Crystal, Space group, Functional, Result
HfPd12Pb3, P4/mmm, r²SCAN, net moment 0.00 μB per atom
Zr2ZnIn3, Cmmm, r²SCAN, volume 20.8 Å³ per atom